tetragonal FeMo<sub>4</sub>W<sub>5</sub> (P4/mmm) | MS-PBEl | density of states N(E) averaged over approximately E<sub>F</sub> ± 0.2 eV: 0.487 states/eV per atom | spin polarisation in the vicinity of the Fermi level: -4.54 % | largest single-site spin moment (m<sub>max</sub>): 2.012 μB
triclinic Pd<sub>10</sub>S<sub>7</sub>Se (P1), ε_[010] = +1%, uniaxial | PET-OMat-S (machine-learned potential) | V/N: 17.3 Å3/atom
triclinic C<sub>18</sub>H<sub>12</sub>Br<sub>4</sub> (P-1), (001)-plane biaxial strain: -1.2% | HSE06+D3 | theoretical direct gap E<sub>g</sub>,dir: 2.178 eV
monoclinic NiPdSi<sub>4</sub>Zr<sub>2</sub> (Pm) | optB88-vdW (remark: doubtful: it includes the strain energy of another functional's geometry) | E<sub>form</sub>: -0.38 eV/atom
C12H8AuN5O3 (No. 5), (001) biaxial strain, ε = +1.5% | rVV10 | V/N: 11.5 Å3/atom
tetragonal NbPSe (P4/nmm) | PBEsol | density of states N(E) averaged over approximately E<sub>F</sub> ± 0.2 eV: 0.549 states/eV per atom
tetragonal C<sub>5</sub>CuFeN<sub>6</sub>O (I4mm), (110)-plane biaxial strain: +1.6% | WC | largest single-site spin moment (m<sub>max</sub>): 0.620 μB
BaPbHf2O6 (Fm-3m) | r2SCAN+rVV10 (remark: doubtful) | hole conductivity effective mass (directional harmonic mean): 1.543 m₀